MgZn$_{7}$Se$_{8}$ (#216), rhenium dopant on a magnesium site ($\mathrm{Re_{Mg}}$), ordered alloy
functional: DD-RSH-CAM
distance from the Re atom to its nearest neighbour, Se (charge +3): 2.33 Å
displacement of the Re atom from the lattice site (charge +3): 0.02 Å
distance from the Re atom to its nearest neighbour, Se (charge +2): 2.37 Å
displacement of the Re atom from the lattice site (charge +2): 0.02 Å
distance from the Re atom to its nearest neighbour, Se (charge +1): 2.41 Å
displacement of the Re atom from the lattice site (charge +1): 0.01 Å